DFT results

| Crystal | Symmetry | Method | Remark | Result |
|---|---|---|---|---|
| W3SeS4Te | Cm | PET-OMat-S+D3(BJ) (machine-learned potential) | - | Hill shear modulus 34.64 GPa; Hill Young's modulus EH 85.99 GPa; highest phonon frequency at q = 0 for the cell used in the calculation 410.1 cm-1; mixing enthalpy with respect to Cm W3S5Te and Cm W3Se5Te -2.587 meV per atom; polycrystalline Poisson's ratio ν (Hill average) 0.241 |
| Ir5Nb4 | I4/mmm, #139 | MACE-MPA-0 (machine-learned potential) | - | Hill shear modulus 108.3 GPa; Hill Young's modulus EH 287.0 GPa; c11 398.6 GPa; c12 207.7 GPa; c13 219.9 GPa; c33 359.6 GPa |
| GaZnPdRh | F-43m, #216 | PET-MAD-S 1.6 (machine-learned potential) | - | Hill shear modulus 51.80 GPa; Hill Young's modulus EH 140.9 GPa; c11 197.8 GPa; c12 152.3 GPa; c44 88.93 GPa; polycrystalline Poisson's ratio ν (Hill average) 0.360 |
| HgAgS | C2/m, #12 | MACE-MPA-0 (machine-learned potential) | doubtful: it relaxed to a cell whose proportions differ from the given one's by over 8% | Hill shear modulus 4.25 GPa; Hill Young's modulus EH 11.66 GPa; polycrystalline Poisson's ratio ν (Hill average) 0.372; longitudinal sound velocity vl (polycrystalline) 1.709 km/s; transverse elastic wave velocity in the polycrystal 0.771 km/s; θD from the mean sound velocity 86.96 K |
| Hf3Ti9Ga4N2 | Fmmm | PET-OMAD-S (machine-learned potential) | - | Hill shear modulus 48.54 GPa; Hill Young's modulus EH 129.1 GPa; highest phonon frequency at q = 0 for the cell used in the calculation 658.2 cm-1; mixing enthalpy with respect to P4/mmm Ti6Ga2N and P4/mmm Hf6Ga2N 14.94 meV per atom; polycrystalline Poisson's ratio ν (Hill average) 0.330; longitudinal sound velocity vl (polycrystalline) 4.990 km/s |
| BaAs3 | C2/m, #12 | r²SCAN | - | Hill shear modulus 21.38 GPa; Hill Young's modulus EH 54.25 GPa; polycrystalline Poisson's ratio ν (Hill average) 0.269; longitudinal sound velocity vl (polycrystalline) 3.575 km/s; transverse elastic wave velocity in the polycrystal 2.011 km/s; θD from the mean sound velocity 218.3 K |
| Ni7Pd3Fe2 | Cmmm, #65 | EAM (force field) | - | Hill shear modulus 52.10 GPa; Hill Young's modulus EH 139.9 GPa; highest phonon frequency at q = 0 for the cell used in the calculation 276.0 cm-1; mixing enthalpy with respect to Cmmm Fe5Ni7 and Cmmm Pd5Ni7 -12.44 meV per atom; polycrystalline Poisson's ratio ν (Hill average) 0.343; longitudinal sound velocity vl (polycrystalline) 4.775 km/s |
| Mo8Ti | I4/mmm, #139 | EAM (force field) | - | Hill shear modulus 113.2 GPa; Hill Young's modulus EH 293.4 GPa; c11 392.4 GPa; c12 161.9 GPa; c13 158.8 GPa; c33 408.9 GPa |
| ordered Cs2PdTe0.5Se1.5 | Pm, #6 | HSE | - | Hill shear modulus 8.72 GPa; Hill Young's modulus EH 23.32 GPa; polycrystalline Poisson's ratio ν (Hill average) 0.337; longitudinal sound velocity vl (polycrystalline) 2.580 km/s; transverse elastic wave velocity in the polycrystal 1.280 km/s; θD from the mean sound velocity 131.2 K |
| RuTa8 | I4/mmm, #139 | MACE-MPA-0 (machine-learned potential) | - | Hill shear modulus 65.27 GPa; Hill Young's modulus EH 179.2 GPa; c11 329.5 GPa; c12 178.3 GPa; c13 191.9 GPa; c33 333.0 GPa |
| AlRh4 | I4/m, #87 | PET-MAD-S 1.6 (machine-learned potential) | - | Hill shear modulus 94.38 GPa; Hill Young's modulus EH 247.9 GPa; c11 316.4 GPa; c12 178.2 GPa; c13 179.6 GPa; c33 286.1 GPa |
| PtTa8 | I4/mmm, #139 | PET-OMat-S (machine-learned potential) | - | Hill shear modulus 57.50 GPa; Hill Young's modulus EH 157.4 GPa; c11 272.3 GPa; c12 158.4 GPa; c13 170.5 GPa; c33 255.8 GPa |
| Sn2Co4ScGe4 | I-42m, #121 | PET-OMat-S (machine-learned potential) | - | Hill shear modulus 54.78 GPa; Hill Young's modulus EH 143.0 GPa; c11 228.2 GPa; c12 49.73 GPa; c13 83.90 GPa; c33 207.5 GPa |
| Cd2Zn4STe4Se | Cm | PET-OMat-S (machine-learned potential) | - | Hill shear modulus 19.19 GPa; Hill Young's modulus EH 50.13 GPa; highest phonon frequency at q = 0 for the cell used in the calculation 260.9 cm-1; mixing enthalpy with respect to Cm Cd2Zn4STe5 and Cm Cd2Zn4SSe5 12.96 meV per atom; polycrystalline Poisson's ratio ν (Hill average) 0.306; longitudinal sound velocity vl (polycrystalline) 3.604 km/s |
| SrAgVTe3 | P21/m | MACE-MPA-0 (machine-learned potential) | - | Hill shear modulus 17.27 GPa; Hill Young's modulus EH 44.80 GPa; polycrystalline Poisson's ratio ν (Hill average) 0.297; longitudinal sound velocity vl (polycrystalline) 3.119 km/s; transverse elastic wave velocity in the polycrystal 1.676 km/s; θD from the mean sound velocity 182.8 K |
| CoRu2Sc3 | P4/mmm, #123 | MACE-MPA-0 (machine-learned potential) | - | Hill shear modulus 60.84 GPa; Hill Young's modulus EH 158.9 GPa; c11 258.1 GPa; c12 74.89 GPa; c13 75.63 GPa; c33 257.4 GPa |